* CsPbBr2Cl (space group P4/mmm): GGA-PBEsol conduction-band effective mass 0.19 m₀
* Ga2AlP3 (11-20) (space group P3m1), 7.7 Å thick layer: LDA surface energy σ 1.01 J m⁻²
* InGaAlAs3 (100) (space group Imm2), 8.2 Å thick layer: PBE+D3 calculated min. direct gap 1.161 eV
* RuCoZnGe (110) (space group F-43m), 8.2 Å thick layer: GGA-PBEsol nearest-neighbor distance averaged over all atoms 2.471 Å, vertical distance between the film's topmost and bottommost nuclei 6.744 Å, shortest interatomic distance 2.410 Å
* Hg (space group P63/mmc), (11-20) surface, 6.5 Å film: GGA-PBEsol nearest-neighbor distance averaged over all atoms 3.055 Å, vertical distance between the film's topmost and bottommost nuclei 4.525 Å, shortest interatomic distance 3.055 Å
* NaTl-type LiZn (space group Fd-3m), cadmium substituting for zinc, substitution level 1/16: GGA-PBE average DOS within approximately ±0.4 eV of the Fermi level 0.323 states/eV per atom
* PdSe2 (space group Pa-3), neutral vacancy on the selenium sublattice, Pd-rich limit, 24-atom supercell: PET-MAD-S 1.6 (machine-learned potential) E_form 0.76 eV
* α-Ta2C (10-10) (space group P-3m1), 13.4 Å thick layer: r²SCAN average DOS within approximately ±0.2 eV of the Fermi level 0.559 states/eV per atom
* PbGeBr2I2 (space group P2/m), nanosheet, 3-layer: LDA ionisation energy 6.41 eV
* CdZn3O4 (space group P-4m2), neutral Zn interstitial, 32-atom cell, from the pure elements: GGA-PBE (remark: doubtful) E_form 2.06 eV
* B2TaNbO8 (space group I-4m2): GGA-PBE (remark: doubtful) conduction-band effective mass 4.28 m₀
* GaP, slab cut parallel to the (0001) plane, ~13 Å thick, outermost Ga replaced by Al: GGA-PBE nearest-neighbor distance averaged over all atoms 2.348 Å, thickness t measured between outermost atomic centres 10.47 Å, dNN between a substituted site and the rest of the film 2.391 Å
* W3MoSe6Te2 (space group Pm): GW (G0W0 from PBE) calculated energy band gap 1.11 eV
* BaCuZnAs2 (space group I-4m2), nickel substituting for zinc, 20% Ni doping: GGA-PBE cell parameter a 4.161 Å, ⟨dNN⟩ (dopant site, 4-fold coordination) 2.348 Å, atomic volume change ΔΩ/Ω0 -1.002 %
* KRbAl2Ge2O8 (space group P3): PBE0@PBE calculated widest band gap in the vicinity of the Fermi level 6.320 eV, calculated E_gap (HOMO-LUMO) 6.320 eV
* rock-salt AgBr (space group Fm-3m), neutral vacancy on the bromine sublattice, supercell size: 32 atoms: GGA-PBE mean outward displacement of first-shell atoms from the defect site -0.038 Å, greatest distance moved by any host atom 0.312 Å
* face-centered cubic Li (001), 17.2 Å thick layer: GGA-PBEsol average DOS within approximately ±0.2 eV of the Fermi level 0.518 states/eV per atom
* hexagonal La2O2S (11-20), 8.1 Å thick layer: SevenNet-0 (machine-learned potential) surface energy σ 0.80 J m⁻²
* CrAu7 (space group Fm-3m), neutral gold antisite on the chromium site, supercell size: 32 atoms: r²SCAN average DOS within approximately ±0.4 eV of the Fermi level 0.296 states/eV per atom, spin polarization ratio near the Fermi energy -2.46 %, total spin magnetic moment of the cell 13.07 μB, maximum local spin moment 3.832 μB
* CuZnSn (space group Fmmm): PET-MAD-S 1.6 (machine-learned potential) cell volume per atom 18.4 A^3/atom
* MoAsF (space group R3m), sheet, 1 layer: HSE calculated min. direct gap 2.220 eV
* InGaAlSb3 (space group Cm), neutral vacancy on the antimony sublattice (next to 1 Al, 1 Ga and 2 In), supercell size: 36 atoms: GGA-PBEsol (remark: doubtful) total spin magnetic moment of the cell 0.228 μB, maximum local spin moment 0.018 μB
* FeSi-type RhGe, neutral vacancy on the germanium sublattice, Rh-rich limit, 32-atom supercell: GGA-PBEsol E_form 0.80 eV
* WMoSi4 (space group Cmme): WC (remark: doubtful: it includes the strain energy of another functional's geometry) ΔEf -0.49 eV per atom
* In2PSb (space group R3m): GGA-PBE cell volume per atom 31.3 A^3/atom
* CaZrCo4Si4 (010) (space group C2/m), 5.7 Å thick layer: r²SCAN WF 4.24 eV
* AgIn (100) (space group C2/m), 9.6 Å thick layer: GGA-PBE WF 4.05 eV
* CuSn4 (space group Ccce): PET-OMat-S (machine-learned potential) shear modulus (VRH average) 15.04 GPa, isotropic Young's modulus in the Voigt–Reuss–Hill (VRH) scheme 40.59 GPa, isotropic Poisson ratio (VRH) 0.349, polycrystalline P-wave velocity 3.014 km s⁻¹, transverse sound velocity vt of the polycrystalline aggregate 1.451 km s⁻¹, Debye temperature ΘD from the average sound velocity 166.0 K
* TaNbTe8 (space group P422): LDA bulk modulus B 46 GPa
* delta-Pd2Al3, neutral interstitial oxygen, supercell size: 30 atoms: LDA average DOS within approximately ±0.4 eV of the Fermi level 0.235 states/eV per atom
* CaHgF2I2 (space group R-3m): WC ΔEf -2.19 eV per atom
* CuO, slab cut parallel to the (101) plane, ~8 Å thick, outermost O replaced by S: PBE+D4 magnetic moment 0.05 μB per atom